Crystal	Case	Functional	Remark	Co-adsorption energy of both molecules before reaction (negative if bound) [eV]
α-cristobalite SiO2(101) with 4.9 single silanols per nm²	etch step (*CH2)(*O)2SiF + HF(g) + NH3(g) → (*CH2)(*O)SiF2 + *OH + NH3(g) (HF breaking the Si-O back bond, with NH3 as the proton's relay; CH2 in place of one of the site's O neighbours), 1.63 nm² cell	r2SCAN+rVV10	not checked against measurements; a lower adsorbed state, with the proton already passed, may exist	-1.53